Calculated properties

## Cu2SSe (P3m1)
PBE+SOC results
density of electronic states g(E) within roughly 0.4 eV on either side of the Fermi level: 0.357 states/eV per atom